DFT results

With PBEsol, we obtain for LiCsF2 (space group No. 15) a self-trapped hole (STH) stabilization energy obtained by solving the polaron equations of 1.29 eV, a hole polaron level above the valence band maximum (polaron equations) of 2.89 eV, a r.m.s. localization radius √⟨r²⟩ of the self-trapped hole of 1.1 Å and a largest single-atom displacement induced by the self-trapped hole (STH) of 0.33 Å.